Simulation summary

According to r2SCAN with HSE06 band edges, interstitial H in Rb2Cd(SeO3)2 in R-3m (in the growth that favours it most) (remark: further charges may be stable) has a defect formation energy of the +1 charge state for EF at the valence band edge of -1.35 eV, a defect formation energy of the 0 charge state for EF at the valence band edge of 2.09 eV and a defect formation energy of the -1 charge state for EF at the valence band edge of 5.41 eV. At the r2SCAN with HSE06 band edges level, the V_Sc defect in ScCuS2 in P3m1, no. 156 (in the growth limit that most favours this defect) (remark: further charges may be stable) shows a defect formation energy of the +1 charge state for EF at the valence band edge of 2.35 eV, a defect formation energy of the -1 charge state for EF at the valence band edge of 3.23 eV and a defect formation energy of the -3 charge state for EF at the valence band edge of 3.56 eV. At the r2SCAN with HSE06 band edges level, the V_Na defect in ordered K1.5Na0.5ThO3 in C2/c, no. 15 (in the growth limit that most favours this defect) (remark: further charges may be stable) shows a defect formation energy of the +1 charge state for EF at the valence band edge of 2.82 eV, a defect formation energy of the 0 charge state for EF at the valence band edge of 2.29 eV and a defect formation energy of the -1 charge state for EF at the valence band edge of 3.39 eV. According to r2SCAN+rVV10 with HSE06 band edges, F on Te's site in hexagonal GaTe in P63/mmc (in the growth that favours it most) has a defect formation energy of the +1 charge state for EF at the valence band edge of 1.77 eV, a defect formation energy of the 0 charge state for EF at the valence band edge of 1.86 eV and a defect formation energy of the -1 charge state for EF at the valence band edge of 2.03 eV. According to r2SCAN with HSE06 band edges, the Nb_Si defect in ordered MgSiAs0.5P1.5 in C2, no. 5 (in the growth limit that most favours this defect) has a defect formation energy of the +1 charge state for EF at the valence band edge of 1.51 eV, a defect formation energy of the 0 charge state for EF at the valence band edge of 2.47 eV, a defect formation energy of the -1 charge state for EF at the valence band edge of 4.35 eV and a defect formation energy of the -2 charge state for EF at the valence band edge of 7.20 eV. At the r2SCAN with HSE06 band edges level, the V_Sr defect in CaSrNF in R3m, no. 160 (in the growth limit that most favours this defect) shows a defect formation energy of the +4 charge state for EF at the valence band edge of -0.65 eV, a defect formation energy of the +3 charge state for EF at the valence band edge of 0.20 eV, a defect formation energy of the +1 charge state for EF at the valence band edge of 1.99 eV, a defect formation energy of the 0 charge state for EF at the valence band edge of 3.89 eV, a defect formation energy of the -1 charge state for EF at the valence band edge of 4.30 eV and a defect formation energy of the -2 charge state for EF at the valence band edge of 5.48 eV. At the r2SCAN+rVV10 with HSE06 band edges level, the Te_Sb defect in LaSrSbTe in R3m, no. 160 (in the growth limit that most favours this defect) shows a defect formation energy of the +1 charge state for EF at the valence band edge of -0.83 eV and a defect formation energy of the 0 charge state for EF at the valence band edge of 0.06 eV. At the r2SCAN with HSE06 band edges level, the C_P defect in wurtzite GaP (in the growth limit that most favours this defect) shows a defect formation energy of the 0 charge state for EF at the valence band edge of 2.19 eV and a defect formation energy of the -1 charge state for EF at the valence band edge of 2.25 eV.